Computed values

1. cubic LiTiRhSn intermetallic (space group F$\bar{4}$3m, no. 216): r²SCAN directionally averaged lattice thermal conductivity κ$_{L}$ at 300 K 12.69 W/m-K, average κ$_{L}$ at 300 K (isotopically pure) 13.27 W/m-K